{"compound": "TiRe (B2) at Re richness 0.3", "method": "PBE surface energies in the Wulff construction", "share of {100} facets [%]": 90.5}